Task: estimate the LDA result for the (101̄0) surface of AgF (silver fluoride) (P6₃/mmc, hexagonal) (13.2 Å film) (remark: doubtful: it includes the strain energy of another functional's geometry).
Answer: surface energy 0.45 J/m2

Q: What does HSE06 give for InAlTe₃(010) (Cc, monoclinic) (6.4 Å film)?
A: The calculated band gap is 1.75 eV.

Q: What does r²SCAN give for In₂Ga₂S₅Se(100) (C2, monoclinic) (9.3 Å film) (remark: doubtful: the cells may differ in a second way, such as a distortion that only some of them made, so their differences needn't come from the stated change)?
A: The surface energy is 0.05 J/m2.

Q: What does HSE06 give for ScCoBN(100) (P4/nmm, tetragonal) (6.6 Å film)?
A: The work function is 3.68 eV.

Q: What does r²SCAN give for In₃Al₂P₄As(010) (Imm2, orthorhombic) (4.1 Å film)?
A: The calculated band gap is 1.85 eV.

Task: estimate the r²SCAN result for a neutral Ga-on-Sc antisite (next to 2 Au and 5 Ga) in Sc4AuGa3 (Pmm2) (32-atom cell).
Answer: density of states within about 0.4 eV of the Fermi level 0.692 states/eV per atom

Q: What does LDA give for bct tin (I4/mmm, tetragonal)?
A: The density of states within about 0.2 eV of the Fermi level is 0.532 states/eV per atom and the mean Fermi velocity is 15.01 10⁵ m/s.

Task: estimate the PBEsol result for AlIn₃PAsSb₂ (Amm2, orthorhombic).
Answer: shear modulus (Hill average) 25.27 GPa, Young's modulus (Hill average) 65.41 GPa, highest zone-centre vibration of the computed cell 328.0 cm⁻¹, energy of mixing from Al4PAsSb2 and In4PAsSb2 in the Amm2 structure 16.34 meV/atom, Poisson's ratio (Hill average) 0.294 and Vickers hardness (empirical estimate) 3.816 GPa

Task: estimate the LDA result for neutral Zr on the Ti site in Zr₂TiMoC₄ (C2/m, monoclinic) (32-atom cell, from the pure elements) (remark: doubtful: it includes the strain energy of another functional's geometry).
Answer: defect formation energy -0.20 eV

Q: What does vdW-DF give for K₂InTiCl₆ (R3̄, rhombohedral)?
A: The net moment is 0.10 μB/atom.

Q: What does r2SCAN+rVV10 give for Mg₈YAg₄ (C2/m, monoclinic)?
A: The density of states within about 0.4 eV of the Fermi level is 0.464 states/eV per atom.

Task: estimate the r²SCAN result for Zr₅S₈ (R3̄m, rhombohedral).
Answer: density of states within about 0.4 eV of the Fermi level 0.360 states/eV per atom